Lu3TaN4 (Cmmm) by DFT (PBEsol) -> bulk modulus B 229 GPa
Ru2SrSi2 (I4/mmm) by HSE06 hybrid DFT -> bulk modulus B 78 GPa
Sb4SSeTe4 (Cm) by rVV10 -> bulk modulus B 36 GPa
ZnPbS2 (R-3m) by DFT (PBEsol) -> bulk modulus B 76 GPa
Ga2Sb2TeS3Se2 (P1) by DFT (PBEsol) -> bulk modulus B 22 GPa
CsBaSrO6I (R3) by r2SCAN meta-GGA -> bulk modulus B 53 GPa
chalcopyrite MgGeAs2 by PET-OMAD-S (machine-learned potential) -> bulk modulus B 55 GPa
V2TaHfGe2 (P4mm) by DFT (PBEsol) -> bulk modulus B 187 GPa
La10PN (P2/m) by r2SCAN meta-GGA -> bulk modulus B 28 GPa
LaAu2Pt3 (Cmmm) by MACE-MPA-0 (machine-learned potential) -> bulk modulus B 136 GPa
TaYN2 (R-3m) by DFT (PBEsol) -> bulk modulus B 257 GPa
Zr5C (R-3m) by DFT (PBEsol) -> bulk modulus B 108 GPa
AlRbO2 (I-42d) by DFT (PBEsol) -> bulk modulus B 73 GPa
InNiRhLi (F-43m) by DFT (PBEsol) -> bulk modulus B 131 GPa
Al3WHf2 (R-3m) by SG4 -> bulk modulus B 153 GPa
InRbCs2F4 (P2/m) by vdW-DF2 -> bulk modulus B 28 GPa
TiLa2BaO6 (R3) by DFT (PBEsol) -> bulk modulus B 97 GPa
Ca2PtO4 (Cmmm) by MACE-MPA-0 (machine-learned potential) -> bulk modulus B 97 GPa
Sc2Al3Ge (R-3m) by HSE06 hybrid DFT -> bulk modulus B 95 GPa
Ru2MnV (P4/mmm) by MACE-MPA-0 (machine-learned potential) -> bulk modulus B 222 GPa
LiMgPdSn-type AlCoFeTi by DFT (PBEsol) -> bulk modulus B 207 GPa
Be2HgCd3Te6 (P3m1) by DFT (PBEsol) -> bulk modulus B 45 GPa
AlAuPdMg2 (C2/c) by DFT (PBEsol) -> bulk modulus B 91 GPa
Ba2NF (R-3m) by DFT (PBEsol) -> bulk modulus B 53 GPa
Hg5Se3Te2 (R3m) by MACE-MPA-0 (machine-learned potential) -> bulk modulus B 38 GPa
GaRuAl (Pmmm) by SOGGA -> bulk modulus B 148 GPa
VSe (P-6m2) by r2SCAN meta-GGA -> bulk modulus B 144 GPa
Al2GaPt (Cmcm) by SevenNet-l3i5 (machine-learned potential) -> bulk modulus B 108 GPa
V4Ta5Hf3 (I4mm) by DFT (PBEsol) -> bulk modulus B 163 GPa
GaScF6 (Fm-3m) by PET-MAD-S 1.6 (machine-learned potential) -> bulk modulus B 107 GPa
PtNb5 (Cmmm) by MACE-MPA-0 (machine-learned potential) -> bulk modulus B 202 GPa
TlYGeCl6 (P312) by DFT (PBEsol) -> bulk modulus B 17 GPa